{"compound": "Ge•(Si₂Ge) dangling bond near the relaxed Si0.75Ge0.25(001)/SiO2 boundary", "system": "0.9 Å into the Si0.75Ge0.25 from interface 1, total charge 0, reaction: Ge• + HF → Ge-F + H", "method": "HSE06", "remark": "one path at one site in one model; the released atom ends up bonded, not free; not checked against measurements", "E_IS relative to neutral DB + HF(g) [eV]": -0.05, "transition-state energy relative to the isolated neutral dangling bond and gas-phase HF [eV]": 1.34}
{"compound": "alpha-germanium", "system": "nearest-neighbor As_Ge–F_i pair, at the measured lattice, charge 0, C3v symmetry, local vibrational mode: the only one, mainly a stretch of Ge-F", "method": "r2SCAN", "remark": "the cell may be too small", "KE(defect F)/KE(mode)": 0.81, "fraction of the mode's kinetic energy on a Ge atom 2.02 Å from the defect's F atom": 0.04, "vibration angle of the defect's F atom from a ⟨111⟩ direction [deg]": 0}
{"compound": "the first transition state in the aqueous cleavage of the Ge-F bond of Ge(OH)3-F by HF2⁻", "system": "3 further explicit waters, etchant at 1 mol/L, associative path; at this point: Ge-F forms and H transfer", "method": "B3LYP-D4/C-PCM", "Ge–F distance to the leaving group [Å]": 1.778, "magnitude of the imaginary frequency ν‡ [cm⁻¹]": 45, "incipient Ge–F bond length [Å]": 2.614, "forming bond–leaving group bond angle [deg]": 171}
{"compound": "N_i near the a-HfO2/a-InGaZn4O7 interface", "system": "0.6 Å into the amorphous HfO2 from interface 2, bonded to 3 O at charge +5, bonded to 1 Hf + 1 In + 1 O + 1 Zn at charge -1", "method": "HSE06", "remark": "one site in one model; includes a wider rearrangement of the stack; not converged with the cell's size; its depth differs with its charge; this method missed its lab check; includes rebonding", "energy of the vertical +2 → +3 charge transition level measured from the valence band edge of amorphous InGaZn4O7 [eV]": 0.30, "E(q = +3, geometry of q = +2) − E(q = +3, relaxed geometry) [eV]": 1.83, "ΔQ = (Σ m_i ΔR_i²)^½ between charge states +3 and +2 [amu^½ Å]": 15.0}
{"compound": "Ga-for-Ti substitution at one site 0.2 Å below the TiN(100) surface", "method": "rev-vdW-DF2", "remark": "this method missed its lab check on pure metals", "substitutional incorporation energy (Ga source: gaseous GaH3 minus 3/2 H2, Ti sink: crystalline Ti) [eV]": 2.36, "seg. energy (ref. like site at depth 4.2 Å, negative favors this site) [eV]": -0.63}
{"compound": "cobalt", "space_group": "P6_3/mmc", "system": "under isotropic tensile stress", "method": "r2SCAN", "remark": "not checked against measurements; this functional wrongly puts hcp cobalt above fcc, which may make its peak early; in PBEsol an instability sets in before the peak", "first-peak true stress of the perfect crystal under hydrostatic tensile loading [GPa]": 30.8, "mean linear engineering strain corresponding to the ideal strength [%]": 10}
{"compound": "amorphous InGaO_x (In/Ga = 1/5)", "system": "O atom (bonded to 3 Ga; 3.67 Å from the defect) at interstitial H (charge -1; as a hydroxyl; nearest metals Ga at 2.6 Å, In at 2.7 Å, Ga at 2.8 Å, Ga at 2.9 Å and Ga at 3.2 Å)", "method": "r2SCAN", "remark": "such values missed their lab check; a learned potential made the glass; metals trap two of the electrons, and in HSE06 such forms are almost never as stable as charge +1; includes a lasting rearrangement of the glass", "¹⁷O quadrupolar coupling constant C_Q [MHz]": 4.32, "EFG asymmetry parameter η": 0.24}
{"compound": "anatase TiO2 (I41/amd) with Cl at 3.12% of the O positions and a dopant density of 1.8 × 10²¹ /cm³", "system": "periodic array of neutral dopants, at the undoped r2SCAN lattice, site symmetry m", "method": "r2SCAN", "remark": "the same calculation in HSE06 missed its lab check", "optical effective mass change with SOC relative to the value without SOC (undoped host, rigid bands, equal electron count) [%]": 0.0}
{"compound": "the aqueous cleavage of the Si-N bond of Si(CH3)2(NH2)-NHSiH3 (a cluster model of SiCN) by water", "system": "3 further explicit waters, in pure water, associative path", "method": "ωB97M-V/SMD//B3LYP-D4", "remark": "this method missed its lab check", "free energy of the pre-reaction complex with respect to the isolated reactants at 25 °C [kJ/mol]": 17.5, "Gibbs free energy change for forming the intermediate adduct from the separated reactants at 25 °C [kJ/mol]": 6.1, "Gibbs free energy ΔG at 25 °C of the second transition state, involving cleavage of the Si–N bond and 2 hydrogen transfers, referenced to infinitely separated reactants [kJ/mol]": 49.9, "relative Gibbs energy of the post-reaction complex (25 °C, separated reactants as zero) [kJ/mol]": -15.8}
{"compound": "gas-phase ion-pair formation e⁻ + MnCp(CO)2(CNMe) → MnCp(CO)(CNMe)⁻ + CO⁺ + e⁻", "system": "CNMe: methyl isocyanide", "method": "B2GP-PLYP-D3(BJ)//ωB97X-D3(BJ)", "remark": "not checked against measurements; the double hybrid and the other functionals disagree", "0 K thermochemical threshold energy [eV]": 16.72}
{"compound": "amorphous GaZnO_x (Ga/Zn = 2/1)", "system": "O atom (bonded to 2 Ga and 1 Zn; 2.59 Å from the defect) at interstitial H (charge -1; as H on metal; nearest metals Ga at 1.5 Å, Ga at 2.6 Å, Ga at 2.8 Å, Ga at 3.1 Å and Zn at 3.1 Å)", "method": "r2SCAN", "remark": "not checked against measurements; a learned potential made the glass; usually not the lowest form at this charge; includes a lasting rearrangement of the glass; without the cell's charged background, about 0.2 eV higher per unit of positive charge; with the core hole its sign may differ", "initial-state oxygen 1s core-electron binding energy minus its mean value in the film without defects [eV]": -0.12, "initial-state O 1s core-level shift (CLS) from the same atom's binding energy in the pristine structure [eV]": 0.14}
{"compound": "monolayer CuYP2Se6 with a CuInP2S6-type structure", "system": "antipolar form, alternate rows of cells reversed, at the polar phase's lattice", "method": "r2SCAN", "remark": "not checked against measurements", "total energy minus that of the polar form [meV per 10-atom cell]": -46.3}
{"compound": "a free-standing (010) film of 4 cation layers cut from polar orthorhombic (Pca21) Hf0.5Zr0.5O2", "system": "polar axis c, Hf and Zr in alternate planes, with 2 H2O taken up on each face per 27 Å² cell", "method": "PBEsol on r2SCAN+rVV10 geometries", "remark": "not checked against measurements", "relative energy (references: bulk monoclinic P21/c and free H2O, 0 K) [meV per cation]": -23.0}
{"compound": "InAlP2 in space group P-4m2 doped to 3.4×10²⁰ cm⁻³ with Si on the P sublattice (1.56% of sites)", "system": "ordered alloy, periodically repeated neutral dopants, lattice constants fixed at the undoped r2SCAN values, no SOC", "method": "LAK on r2SCAN geometries", "remark": "not checked against measurements", "energy of the electron valley a fraction 0.21 from Γ toward Z, referenced to the CBM, undoped host [eV]": 0.137, "doping-induced change in the energy of the electron valley at 0.21 along the Γ→Z line above the conduction band edge [eV]": 0.000, "separation of the R conduction valley above the conduction band edge in the pristine host [eV]": 0.323, "doping-induced change in the R conduction-valley energy relative to the CBM [eV]": 0.001}
{"compound": "surface step CpAlH2(a) → AlH2(a) + Cp(a) on a CoAl(110) slab terminated by both Al and Co", "method": "harmonic transition-state theory on rev-vdW-DF2", "remark": "this method missed its lab check on barriers; an adsorbate's ring lies on the surface, and has nearly left its metal; the program warned about an electronic state", "log10(k_f/s⁻¹) at 200 °C": 6.6, "log10(k_f/s⁻¹) at 300 °C": 7.8, "log10(k_f/s⁻¹) at 400 °C": 8.7}
{"compound": "aqueous [Cu(H2PO2)(H2O)2]", "system": "T-shaped, singlet, ligand bound by 1 O; ligand, in any protonation state: hypophosphite", "method": "B3LYP-D4/C-PCM with 12 explicit outer waters", "avg. d(Cu–O_ligand) [Å]": 1.929, "average Cu–OH₂ bond length [Å]": 2.171, "number of H-bonds donated to outer-shell waters": 4, "n_HB accepted from outer-shell waters": 6}
{"compound": "(0001) surface of β-Si3N4 terminated by NH2 (6.0 nm⁻²) and NH (6.0 nm⁻²)", "system": "etch step (*N)2(*NH)Ti(NH2) + HCl(g) → (*N)2(*NH)TiCl + NH3(g) (HCl replacing NH2; Ti in place of the reacting Si atom), simulation cell of 1.50 nm²", "method": "HSE06-D3(BJ)//r2SCAN+rVV10 with a ωB97M-V cluster correction", "remark": "r2SCAN+rVV10 missed its lab check on barriers; a higher saddle may lie on the way; the saddle covers only a later part of the step", "activation energy E_a referenced to the path's starting point [eV]": 0.13, "ΔE‡ measured from the separated reactants [eV]": -1.28, "overall energy barrier (largest increase from any state to a subsequent one, including desorption) [eV]": 0.14}
{"compound": "amorphous 2:1:2 indium-gallium-zinc oxide", "system": "Zn atom (bonded to 4 O; 3.24 Å from the defect) at interstitial H (charge -1; as H on metal; nearest metals Zn at 1.7 Å, Ga at 2.0 Å, Zn at 2.0 Å, Ga at 3.1 Å and Zn at 3.2 Å)", "method": "r2SCAN", "remark": "not checked against measurements; a learned potential made the glass; usually not the lowest form at this charge; without the cell's charged background, about 0.2 eV higher per unit of positive charge; with the core hole its sign may differ", "initial-state zinc 1s core-electron binding energy minus its mean value in the film without defects [eV]": 0.29, "initial-state Zn 1s core-level shift (CLS) from the same atom's binding energy in the pristine structure [eV]": 0.16}
{"compound": "nitrided SiO2/4H-SiC(11-20)", "system": "N atom (bonded to 3 Si at 1.75 to 1.77 Å; 5.1 Å from the defect's centre; 0.9 Å into the 4H-SiC from the interface) at interstitial H (charge -1; 3.5 Å into the amorphous SiO2 from the interface) in a stack", "method": "PBEsol ΔSCF on HSE06 geometries", "remark": "atoms' shifts narrowly missed their lab check; one small model of the interface", "ΔBE (N 1s, same atom, with defect minus without) [eV]": -0.31, "N 1s initial-state shift referenced to the same atom without the defect [eV]": -0.34, "final-state contribution to the N 1s core-level shift relative to the same atom without the defect [eV]": 0.03}
{"compound": "the reaction CH2NH2* → CH2NH* + H* on Al/Cu-terminated η2-CuAl(001) (axes b < c < a)", "method": "RPBE//rev-vdW-DF2", "remark": "not checked against measurements", "reaction energy for separately adsorbed reactants and products [eV]": 0.30}
{"compound": "nonpolar orthorhombic Pbcn polymorph of HfO2 at an Al cation fraction of 12.5% and a compensating O-vacancy site fraction of 3.12%", "system": "film constrained in plane to the (001) net of the polar phase, biaxially strained by 0%, own lowest-energy orientation, alloy modeled by one Hf28Al4O62 SQS", "method": "r2SCAN+rVV10", "volume per cation [Å^3]": 36.03, "average in-plane stress (positive = tensile, negative = compressive) [GPa]": 6.3}
{"compound": "V_Al defect in the interface region of Al2O3 on Al0.25Ga0.75N(0001)", "system": "6.0 Å deep in Al0.25Ga0.75N from interface 1, the Ga-polar (0001) face of Al0.25Ga0.75N in contact with Al2O3, 4-fold N coordinated", "method": "r2SCAN", "remark": "one site in one model; the defect moves or rebonds away from this site; a broken-symmetry spin state; the same calculation in HSE06 missed its lab check", "Hubbard U of the defect level, U_eff, with q = +2 as the middle charge state [eV]": -0.25, "Hubbard U of the defect level, U_eff, with q = +1 as the middle charge state [eV]": -0.05}
{"compound": "amorphous In-Ga-Zn oxide (In:Ga:Zn = 3:2:1)", "system": "In atom (neighbours O at 2.10, 2.13, 2.17, 2.21, 2.24 and 2.53 Å; nearest metal Ga at 3.02 Å; 5.0 Å from the defect) at an O vacancy with one H 3.4 Å away (charge 0; as H on metal; the missing O was bonded to 2 In and 2 Ga; the metals nearest to the vacant site are Ga at 1.9 Å, In at 2.0 Å, Zn at 2.2 Å, Ga at 2.9 Å and Zn at 3.7 Å)", "method": "r2SCAN", "remark": "not checked against measurements; a learned potential made the glass; this method's Ga and In couplings were 30 to 70% too small in two measured radicals; the isotropic part lacks core polarization; this form is never the stable one in HSE06", "a_iso(¹¹⁵In) [MHz]": 93.9, "¹¹⁵In hyperfine coupling tensor principal component (smallest in magnitude) [MHz]": 92.3, "A_mid(¹¹⁵In) (hyperfine principal value of intermediate magnitude) [MHz]": 92.5, "largest-magnitude principal value of the ¹¹⁵In hyperfine tensor [MHz]": 96.9}
{"compound": "intermediate of the gas-phase ligand exchange Ti(N(CH3)2)2Cl2 + Al(CH3)3 → Ti(N(CH3)2)2(CH3)Cl + Al(CH3)2Cl", "system": "S = 0, new bonds formed and old bonds not yet broken", "method": "ωB97X-D3(BJ)", "Al–Cl distance (bond formed in the reaction) [Å]": 2.24, "Mayer bond order for the aluminum–chlorine bond established in the course of the reaction": 0.65}